Computed values

According to DFT (PBEsol), Na2V3S6Te (space group P-62m) (remark: doubtful: the average over energy may be far from the value at the Fermi level itself, and can even change the other way) has an electronic density of states near the Fermi level (within about 0.4 eV) of 0.401 states/eV per atom. At the DFT (PBEsol) level, In6As5N (space group P31m) (+2.4% biaxial strain in the (0001) plane) shows a strain-induced change in total energy of 10.97 meV/atom and an average in-plane stress (σ_xx + σ_yy)/2 (tensile > 0) of 2.839 GPa.